DFT results

r2SCAN predicts that Cu5Au7 [C2/m] has a CIELAB lightness of 84, an a* of 1, a b* of 9 and a chroma C* of 9.